Computed values

[r2SCAN+rVV10] YAu3S3 [Pccm]: ΔHf = -0.80 eV atom⁻¹
[DFT-r2SCAN] Ca3TiO5 [R-3m]: ΔHf = -3.31 eV atom⁻¹
[DFT-r2SCAN] Y3O4 [C2/c]: ΔHf = -3.59 eV atom⁻¹
[r2SCAN+rVV10] Hf4S5 [Cm]: ΔHf = -1.70 eV atom⁻¹